DFT results

chalcopyrite AgInSe2 (I-42d), Sc substituting for Ag, 1 in 10; AM05 (remark: doubtful: the moment doesn't fit the electron count, so bands are partly filled on this k-mesh); total spin moment m_s of the cell: 0.716 Bohr magnetons; maximum local spin moment: 0.167 Bohr magnetons
Mg₁₅Co (P6̄m2), lithium at the magnesium position (site 5 of 5), 1 of 45 replaced; AM05 (remark: doubtful); total spin moment m_s of the cell: 3.163 Bohr magnetons
Cd₄MnS₄Se (I4̄), phosphorus at the sulfur position, with 8.33% phosphorus; r2SCAN; total spin moment m_s of the cell: 14 Bohr magnetons; maximum local spin moment: 4.352 Bohr magnetons
c-Zr3N4 (I-43d), Re substituting for Zr, 1 in 12; PBEsol (remark: doubtful: the moment doesn't fit the electron count, so bands are partly filled on this k-mesh); total spin moment m_s of the cell: 0.852 Bohr magnetons; maximum local spin moment: 0.312 Bohr magnetons
B-Ta₂O₅ (C2/c), gallium at the tantalum position, with 25% gallium; TM; total spin moment m_s of the cell: 2 Bohr magnetons; maximum local spin moment: 0.672 Bohr magnetons
TcCl₃ (R3̄m), iron at the technetium position, 1 of 6 replaced; r2SCAN+D3(BJ); total spin moment m_s of the cell: 1 Bohr magnetons
LaCoN3 (C2/m), neutral N vacancy (site 1 of 3), 30-atom cell; r2SCAN+rVV10; total spin moment m_s of the cell: 1 Bohr magnetons; maximum local spin moment: 0.839 Bohr magnetons
Sr₃CuPtO₆ (C2/c), chromium at the platinum position, 1 of 4 replaced; PBEsol+U (remark: not the ground state); total spin moment m_s of the cell: 6 Bohr magnetons; maximum local spin moment: 2.093 Bohr magnetons
Ba2ZrGeO6 (Fm-3m), neutral Cu interstitial, 40-atom cell; AK13 (remark: doubtful: the moment doesn't fit the electron count, so bands are partly filled on this k-mesh); total spin moment m_s of the cell: 0.792 Bohr magnetons; maximum local spin moment: 0.235 Bohr magnetons
BaCoSi (P4/nmm), neutral Ba vacancy, 24-atom cell; r2SCAN (remark: doubtful); total spin moment m_s of the cell: 2.849 Bohr magnetons
ordered Ba₀.₂₅Sr₀.₇₅S (Cmmm), phosphorus at the sulfur position (next to 1 Ba and 5 Sr), 1 of 16 replaced; r2SCAN+D4; total spin moment m_s of the cell: 1 Bohr magnetons; maximum local spin moment: 0.667 Bohr magnetons
FeGa3 (P42/mnm), Pb substituting for Ga (2-fold site), 8.33% Pb; LDA (remark: doubtful: the moment doesn't fit the electron count, so bands are partly filled on this k-mesh); total spin moment m_s of the cell: 0.830 Bohr magnetons; maximum local spin moment: 0.278 Bohr magnetons
K₃V₅O₁₄ (P31m), titanium at the vanadium position (4-fold site), 1 of 10 replaced; PBEsol; total spin moment m_s of the cell: 1 Bohr magnetons; maximum local spin moment: 0.206 Bohr magnetons
Sr₂OsO₆ (P3̄), neutral oxygen vacancy, calculated in a cell of 27 atoms; MS2; total spin moment m_s of the cell: 2 Bohr magnetons; maximum local spin moment: 0.549 Bohr magnetons
MgZn₆O₇ (Imm2), neutral zinc vacancy (site 2 of 3), calculated in a cell of 28 atoms; PBEsol (remark: doubtful: the moment doesn't fit the electron count, so bands are partly filled on this k-mesh); total spin moment m_s of the cell: 1.756 Bohr magnetons; maximum local spin moment: 0.302 Bohr magnetons
monoclinic WO₃ (P2₁/c), aluminum at the tungsten position (site 2 of 2), 1 of 8 replaced; optB88-vdW; total spin moment m_s of the cell: 3 Bohr magnetons; maximum local spin moment: 0.848 Bohr magnetons
NaMg7C12 (C2/m), close pair; mBEEF; total spin moment m_s of the cell: 2.001 Bohr magnetons; maximum local spin moment: 0.115 Bohr magnetons
AgNCO (Cmcm), titanium at the silver position, with 8.33% titanium; r2SCAN+D3(BJ) (remark: doubtful: the moment doesn't fit the electron count, so bands are partly filled on this k-mesh); total spin moment m_s of the cell: 1.589 Bohr magnetons; maximum local spin moment: 1.190 Bohr magnetons
β-MgMoO₄ (C2/m), silicon at the magnesium position (site 2 of 2), 1 of 4 replaced; PBEsol+SOC; total spin moment m_s of the cell: 0.061 Bohr magnetons; maximum local spin moment: 0.084 Bohr magnetons; maximum absolute site-resolved orbital moment m_orb: 0.004 Bohr magnetons
orthorhombic SrZrO₃ (Pnma), bismuth at the strontium position, 1 of 8 replaced; r2SCAN; total spin moment m_s of the cell: 1 Bohr magnetons
LuScS₂Br₂, tellurium at the bromine position (next to 2 Lu) in a sheet, 1 of 12 replaced; r2SCAN+D3(BJ); total spin moment m_s of the cell: 1 Bohr magnetons; maximum local spin moment: 0.626 Bohr magnetons
SrHfO3 (Cmcm), Ru substituting for Sr (4-fold site), 1 in 8; AM05; total spin moment m_s of the cell: 4 Bohr magnetons; maximum local spin moment: 3.198 Bohr magnetons
Na₂AgTlF₆ (R3), neutral interstitial thallium, calculated in a cell of 30 atoms; PBEsol (remark: doubtful); total spin moment m_s of the cell: 0.122 Bohr magnetons; maximum local spin moment: 0.032 Bohr magnetons
SrAl₄O₇ (C2/c), indium at the strontium position, 1 of 4 replaced; r2SCAN+rVV10; total spin moment m_s of the cell: 1 Bohr magnetons; maximum local spin moment: 0.314 Bohr magnetons